Calculations on the gas-phase reaction AlF3(OH2) → AlF3 + H2O with a collision-limit estimate on CCSD(T)//PBE0-D3(BJ) (remark: not checked against measurements) yield a log10 of an upper bound on the high-pressure rate constant in s⁻¹ (200 °C) of 3.1, a log10 of an upper bound on the high-pressure rate constant in s⁻¹ (300 °C) of 5.4 and a log10 of an upper bound on the high-pressure rate constant in s⁻¹ (400 °C) of 7.0.

Calculations on the mercury platinum selenide HgPt₂Se₃ (P3̄m1, no. 164) (at the r2SCAN equilibrium geometry) with r²SCAN + spin-orbit coupling + Boltzmann transport with a constant mean free path (remark: not checked against measurements) yield a transverse orbital magnetoresistance Δρ/ρ (averaged over three axes, with field times mean free path at 100 T nm) of 9.6 %, a transverse orbital magnetoresistance Δρ/ρ (averaged over three axes, with field times mean free path at 1000 T nm) of 290 %, a longitudinal orbital magnetoresistance Δρ/ρ (averaged over three axes, with field times mean free path at 100 T nm) of 3.3 % and a longitudinal orbital magnetoresistance Δρ/ρ (averaged over three axes, with field times mean free path at 1000 T nm) of 34 %.

With r2SCAN, we obtain for a native N interstitial in beta-Si₃N₄ (net magnetization 1 μB (q = -2), 0 μB (q = -3), metastable geometry for q = -2) (remark: one charge is never the lowest (negative U); an unsure charge correction; this method missed its lab check) a transition level above valence band (-2/-3) of 1.48 eV and a transition level below conduction band (-2/-3) of 3.50 eV.

Calculations on an inhibitor layer of bis(dimethylamino)dimethylsilane (bound by SiMe2(NMe2)2 → SiC6H17N2* + ½ H2) on bare Cu(111) (1.48 nm² cell) with optB88-vdW//r²SCAN+rVV10 (remark: r2SCAN+rVV10 missed its lab check on layers' densities and losses; the full layer is unfavourable at 200 °C and 100 Pa; this layer may not form) yield a saturation coverage (until sites run out or further molecules gain over 0.5 eV less than the first) of 2.7 molecules per nm².

Calculations on KAu3Sn3 (Pmmn) (r2SCAN structure, axes a < b < c) with LAK + Boltzmann transport with a constant mean free path (remark: the same calculation in r2SCAN missed its lab check) yield an ordinary weak-field Hall coefficient at 295 K (negative if electron-like) (field along a) of 0.499 ×10⁻¹⁰ m³/C, an ordinary weak-field Hall coefficient at 295 K (negative if electron-like) (field along b) of -3.18 ×10⁻¹⁰ m³/C, an ordinary weak-field Hall coefficient at 295 K (negative if electron-like) (field along c) of -1.20 ×10⁻¹⁰ m³/C and an ordinary weak-field Hall coefficient at 295 K (negative if electron-like) (averaged over directions) of -1.29 ×10⁻¹⁰ m³/C.

With HSE06, we obtain for F on O's site next to N on O's site in monoclinic HfO2 (P21/c) (charge -1, spin 1/2, on the O site with 4 Hf at a mean 2.20 Å and the O site with 3 Hf at a mean 2.08 Å, about C1 symmetry, nucleus: Hf with 7 O at 2.04 to 2.24 Å, 3.53 Å from the atom with the most spin) (remark: hardly checked against measurements for such a metal; the orbital term is left out, and may be large; the isotropic part lacks core polarization) a principal ¹⁷⁷Hf hyperfine value (smallest in size) of 10.6 MHz, a principal ¹⁷⁷Hf hyperfine value (middle in size) of 11.5 MHz and a principal ¹⁷⁷Hf hyperfine value (largest in size) of 11.7 MHz.

With transition-state theory on optB88-vdW//r²SCAN+rVV10, we obtain for the reaction Ru(EtCp)(dmpd) → Ru(dmpd)* + EtCp* (Ru(EtCp)(dmpd) = (2,4-dimethylpentadienyl)(ethylcyclopentadienyl)ruthenium) at a full inhibitor layer of aniline (bound by aniline → C6H6N* + ½ H2; 4.5 per nm²) on bare TiN(100) (1.78 nm² cell, gas at 10 Pa) (remark: not checked against measurements; a structure isn't fully relaxed; a surface atom is drawn up, over an unknown barrier; from a constrained structure, not a true saddle; its electronic state is in doubt; with estimated vibrations) a Arrhenius activation energy of the reaction from the adsorbed state (250 °C) of 5.49 eV, a log10 of the rate constant of the reaction from the adsorbed state in s⁻¹ (250 °C) of -39.0 and a log10 of the reaction probability per collision (250 °C) of -52.3.

With transition-state theory on r²SCAN+rVV10, we obtain for the reaction Si-O + NH3 → Si-NH2 + H-O of one molecule with one Si-O bond in bond-switching model of amorphous SiO₂ at normal density (single typical site: bond length 1.61 Å, Si under attack with 4 O neighbors, departing O with 2 Si neighbors and a bond angle of 146°) (remark: not checked against measurements; the glass is a bond-switching model; other bonds change too; may be several orders of magnitude too high; includes the molecule's move from another atom, where it may react more easily; no tunnelling or back reaction) a log10 of the rate constant in s⁻¹ (once the molecule is beside the bond, 25 °C) of -17.4.

Calculations on the 2×1-reconstructed Si₀.₅Ge₀.₅(100) surface, one H on each dimer atom, after it has adsorbed 2.4 HCl per nm² (surface area of 1.23 nm² per cell) with r²SCAN+rVV10 (remark: a rebuilt layer, which a real surface needn't reach; from a provisional projection; one random arrangement of the alloy) yield a mean ICOHP of the intact back bonds to Ge, Si before the modification (surface Ge bonded to 1 H of the added atoms) of -5.26 eV and a mean ICOHP of the intact back bonds to Ge, Si after the modification (surface Ge bonded to 1 H of the added atoms) of -5.40 eV.

With optB88-vdW//rev-vdW-DF2, we obtain for the reaction NH* → H* + N* on Ru(0001) precovered with 5.9 NH per nm² (1.02 nm² cell) (remark: the same calculation in rev-vdW-DF2 missed its lab check on clean surfaces' barriers) an activation barrier from the adsorbed reactant of 1.26 eV, a reverse activation barrier from the separately adsorbed products of 1.32 eV and an energy of the transition state less that on the clean surface, both relative to the gas of 0.60 eV.

Calculations on Ti-site Ru at a (001) planar stacking fault (SF) in titanium silicide TiSi₂ (Fddd, no. 70) (R = 1/4[110], b < a < c setting) with r2SCAN yield a Bader charge of Ru (on the site nearest the fault plane) of -0.66 e, a distance from Ru to its nearest atom (on the site nearest the fault plane) of 2.532 Å, a Bader charge of Ru (far from the fault) of -0.67 e, a distance from Ru to its nearest atom (far from the fault) of 2.528 Å and a relaxation volume (far from the fault) of -5.6 Å³.

Calculations on the gas-phase dissociation SnMe2(tBu)⁺ → SnMe(tBu)⁺ + CH3 with ωB97M-V//ωB97X-D3(BJ) (remark: not checked against measurements) yield a dissociation energy at 0 K of 2.73 eV.

Calculations on a C atom (in CH3; bonded to 3 H, and to Al of the surface; one of 2 alike) of reacted GaMe3 (split into CH3Ga (on Al and N) and 2 × CH3 (on Al)) on bare AlN(10-10) (coverage 1.08 per nm²) with r²SCAN on r²SCAN+rVV10 geometries (remark: other products may be lower) yield a Bader charge of C (ground state) of -0.68 e, a Bader charge of C (with the core hole, counting its charge) of -1.35 e, an adsorbate's gain of Bader electrons with the core hole (which overstates the charge transfer) of 0.19 and a range of the initial-state C 1s shifts over the like atoms (highest less lowest) of 0.12 eV.

With PBE0-D3(BJ)/SMD//B3LYP-D4, we obtain for the aqueous cleavage of the Si-O bond of Si(CH3)-O at a corner of the cage Si4O6, whose other corners bear H (a cluster model of a low-k organosilicate) by acid hydrolysis with H3O⁺ (3 extra explicit H2O, [etchant] = 1 M, direct route, no adduct) (remark: this method missed its lab check; probably too high, as the hydronium must stay beside the bond) a Gibbs energy barrier at 25 °C (largest rise from the reactants or any minimum reached first) of 77.0 kJ/mol and a log10 of the Eyring rate per bond in s⁻¹ (25 °C, 1 mol/L of etchant) of -0.7.

With PBEsol on HSE06 geometries, we obtain for the Re interstitial in Si-I (charge 0, spin 1/2, about D2 symmetry, nucleus: Si with 4 Si at 2.32 to 2.39 Å and 1 Re at 2.45 Å, 2.45 Å from the atom with the most spin, mean of 4 alike) (remark: not a gapped ground state in this method; sensitive to the k-mesh; the isotropic part lacks core polarization) an isotropic ²⁹Si hyperfine coupling a of -5.72 MHz and an axial ²⁹Si hyperfine coupling b (A∥ = a + 2b) of -5.63 MHz.

Calculations on pinacolborane adsorbed on clean Mo(110) surface (A = 1.12 nm² per cell) with rev-vdW-DF2//r²SCAN+rVV10 (remark: this method missed its lab check on desorption) yield a molecular adsorption energy (negative if bound) of -1.80 eV.

With PBE0-D3(BJ), we obtain for gaseous SiH3(NHtBu) a Si-H distance (centre to ligand) of 1.485 Å, a Si-N distance (centre to ligand) of 1.718 Å, an intrinsic atomic orbital charge on the central Si of 0.78 e and a Bader charge on the central Si of 2.83 e.

Calculations on Sr-doped polar orthorhombic ZrO₂ (Pca2₁) with Sr on 3.12% of cation sites and charge-compensating vacancies on 1.56% of O sites (no applied stress, one SQS realization with cell contents Zr₃₁SrO₆₃) with r²SCAN+rVV10 yield a mean Bader charge of Sr of 1.59 e, a mean Bader charge of Zr of 2.69 e and a mean Bader charge of O of -1.35 e.

Calculations on HCOOH on fluorinated alpha-Al₂O₃(0001) with 15.3 bridge-bonded F per nm² (molecularly adsorbed at 0.73 per nm²) with r²SCAN+rVV10 yield a shortest nonbonded distance from adsorbate O to surface Al of 3.26 Å, a largest change in C-O bond length on adsorption of -0.005 Å, a largest change in O-H bond length on adsorption of 0.001 Å and a largest change in C-H bond length on adsorption of 0.000 Å.

Calculations on the reaction Al(CH2CHCH2)(N(CH3)2)* → Al(N(CH3)2)* + CH2CHCH2* on Al/Co-terminated CoAl(110) with optB88-vdW//rev-vdW-DF2 (remark: the same calculation in rev-vdW-DF2 missed its lab check) yield an activation barrier from the adsorbed reactant of 0.28 eV.

With r²SCAN+rVV10, we obtain for (2,4-dimethylpentadienyl)(ethylcyclopentadienyl)ruthenium adsorbed on bare β-Mo2N(001) (molecularly adsorbed at 0.69 per nm²) (remark: partly dissociated, with a bond stretched by over 18%; the surface is metastable, as it has a lower form) a deformation energy of the surface of 1.94 eV, a deformation energy of the adsorbate of 6.73 eV, an interaction energy of the deformed adsorbate and surface of -11.74 eV and a nonlocal dispersion term of the adsorption energy of -1.47 eV.

With r²SCAN + spin-orbit coupling + Boltzmann transport with a constant relaxation time, we obtain for cubic Laves phase LuIr₂ (at the r2SCAN equilibrium geometry) (remark: the same calculation in r2SCAN missed its lab check on Hall coefficients for a constant mean free path; the mean Hall coefficient's sign depends on the scattering that is assumed) an ordinary weak-field Hall coefficient at 295 K (negative if electron-like) of -10.6 ×10⁻¹⁰ m³/C.

Calculations on the reaction RhI2* → RhI* + I* on Si-terminated MnP-type RhSi(011) (axes b < a < c) with harmonic transition-state theory on optB88-vdW//rev-vdW-DF2 (remark: the same calculation in rev-vdW-DF2 missed its lab check on barriers) yield a log10 of the forward rate constant in s⁻¹ (200 °C) of 9.0, a log10 of the forward rate constant in s⁻¹ (300 °C) of 9.6, a log10 of the forward rate constant in s⁻¹ (400 °C) of 10.0 and a log10 of the backward rate constant in s⁻¹ (300 °C, per site at unit coverages) of 11.9.

With r²SCAN+rVV10, we obtain for Ca+Ta co-substituted rocksalt AlN (cation-site fractions: 16.7% Ca, 8.33% Ta) (no applied stress, one SQS realization with cell contents Al₃₆Ca₈Ta₄N₄₈) (remark: not checked against measurements) a lattice constant a of 4.249 Å.